When the etch step (*O)SiF3 + HCl(g) + NH3(g) → *OH + NH3(g) + SiClF3(g) (HCl breaking the last Si-O back bond, with NH3 as the proton's relay; once the site has reacted with 1 HF) on α-quartz SiO2(0001) with 9.7 geminal silanols per nm² (1.44 nm² cell) is calculated with HSE06-D3(BJ)//r²SCAN+rVV10, the calculated E$_{g}$ of the thin slab before reaction, surface states included is 7.45 eV, the pre-reaction highest occupied energy level of the slab with respect to vacuum is -9.12 eV, the lowest unoccupied level of the slab relative to the vacuum level before reaction is -1.67 eV, the calculated E$_{g}$ (thin slab with surface states, after the step, any gaseous product desorbed) is 7.42 eV, the top of the slab's occupied states relative to vacuum at the end of the step, with any evolved gas removed is -9.06 eV and the lowest unoccupied orbital energy ε$_{LUMO}$ of the slab relative to E$_{vac}$ (post-step, any volatile product removed) is -1.64 eV. When HCN adsorbed on Si-terminated ZrSi2(021) (axes c < a < b) is calculated with rev-vdW-DF2 (remark: this method missed its lab check on binding energies), the ΔG$_{ads}$ (harmonic approximation, 200 °C, 10 Pa) is -0.54 eV, the ΔG$_{ads}$ (harmonic approximation, 300 °C, 10 Pa) is -0.28 eV and the ΔG$_{ads}$ (harmonic approximation, 400 °C, 10 Pa) is -0.02 eV. We ran RPBE//rev-vdW-DF2 on CH$_{3}$F adsorbate on Mo$_{3}$Si(110), Si-terminated (remark: the same calculation in rev-vdW-DF2 missed its lab check) and found that its adsorption energy ΔE$_{ads}$ (exothermic negative) is 0.13 eV and its E$_{form}$ (ref. CH$_{4}$(g), HF(g), H$_{2}$(g)) is 1.34 eV. We ran LAK on r²SCAN geometries on an O atom (neighbours Zn at 1.95 Å (which has 3 O), Zn at 1.95 Å (4 O), In at 2.17 Å (5 O), In at 2.29 Å (5 O); 3.07 Å from the defect) at an O vacancy holding one H (charge +1; as H on metal; the missing O was bonded to 4 Zn; nearest metals Zn at 1.9 Å, Zn at 2.1 Å, Zn at 2.4 Å, Zn at 2.8 Å and Zn at 2.9 Å) in a-InGaZnO (In:Ga:Zn = 1:1:4) (remark: such values missed their lab check; a learned potential made the glass; the sign means little, as η is near 1) and found that its ¹⁷O QCC (C_Q) is -1.00 MHz and its asymmetry parameter η of the electric field gradient tensor is 0.70. When CH$_{3}$CHNCH$_{3}$* on the Si-terminated RhSi(011) surface (MnP structure type, axes b < a < c) is calculated with detailed balance with unit sticking on optB88-vdW//rev-vdW-DF2 (remark: the same calculation in rev-vdW-DF2 missed its lab check on binding energies), the lg(k$_{des}$/s⁻¹) at T = 200 °C is 0.7, the lg(k$_{des}$/s⁻¹) at T = 300 °C is 3.5 and the lg(k$_{des}$/s⁻¹) at T = 400 °C is 5.5. We ran r2SCAN on an O atom (bonded to 2 In, 1 Ga and 1 Zn at 2.08 to 2.14 Å) in a-InGaZnO (In:Ga:Zn = 5:1:6) (non-defective cell, melt-quench realization 4) (remark: such values missed their lab check; a learned potential made the glass) and found that its ¹⁷O QCC (C_Q) is -2.61 MHz and its asymmetry parameter η of the electric field gradient tensor is 0.46. We ran r²SCAN+rVV10//rev-vdW-DF2 on the fragmentation of the Si(CH$_{3}$)$_{2}$(OC(CH$_{3}$)(CHC(CH$_{3}$)(O))) adsorbate into surface-bound Si(CH$_{3}$)(OC(CH$_{3}$)(CHC(CH$_{3}$)(O))) and CH$_{3}$ species on the nickel (111) surface (remark: the same calculation in rev-vdW-DF2 missed its lab check) and found that its forward barrier E$_{a}$,fwd, referenced to the adsorbed reactant is 0.36 eV. We ran r²SCAN+rVV10 on the etch step (*Ge)(*GeH)2GeF + H2O(g) → (*Ge)(*GeH)GeF(OH) + *GeH2 (H2O breaking the Ge-Ge chain bond) on (110)-oriented germanium in which every top surface atom carries one H atom (periodic slab with a lateral area of 1.36 nm²) (remark: this method missed its lab check on barriers) and found that its E(TS) − E(adsorbed reactants) is 1.90 eV, its TS energy relative to isolated reactants is 1.58 eV and its E$_{a}$ (reverse) is 0.90 eV. When the H interstitial in alpha-quartz germanium dioxide (#152) (charge 0, spin 1/2, about C1 symmetry, nucleus: Ge with 3 O at 1.78 to 1.82 Å, with the most spin) is calculated with HSE06 (remark: this charge is never the stable one), the Voronoi spin population of the atom is 0.470 electrons, the s-orbital spin population in the atom's PAW sphere is 0.225 electrons, the l = 1 component of the spin population in the atom's PAW sphere is 0.135 electrons and the integrated d spin density inside the atomic PAW sphere is 0.005 electrons. We ran ωB97M-V//ωB97X-D3(BJ) on gaseous CoOBr⁺ (rearranged, cation of: bromooxocobalt) and found that its ground-state 2S + 1 value is 4. We ran HSE06+rVV10 on r²SCAN+rVV10 geometries on one Pd atom on free-standing monolayer 1H-WSe2 with a vacancy of one W and all its six Se neighbours (remark: the same calculation in r2SCAN+rVV10 missed its lab check; the empty opening is metastable) and found that its depth of the deepest binding site below the free-atom energy (positive if bound) is 4.52 eV, its relative energy of the permeation transition state (reference: isolated atom) is -4.47 eV, its relative energy of the deepest site (zero: adatom on pristine sheet) is -2.63 eV and its ΔE$_{TS}$ for passing through the sheet (ref. adatom on pristine sheet) is -2.59 eV. When Al incorporated on the Ga sublattice neighboring Al incorporated on the Zn sublattice in IGZO (InGaZnO$_{4}$) (#10) (Ga and Zn ordered in rows, charge +1, atom: Al with 5 O at 1.82 to 2.06 Å, part of the defect) is calculated with r²SCAN ΔSCF (remark: such values missed their lab check, which had only other elements), the Al 2p core-level binding energy shift relative to substitutional Al on the Ga site in charge state 0 is 0.47 eV, the initial-state component of the Al 2p XPS chemical shift, referenced to aluminum substituting for gallium in the 0 charge state is 0.44 eV and the core-hole screening contribution to the Al 2p binding-energy shift with respect to substitutional Al_Ga with charge 0 is 0.03 eV.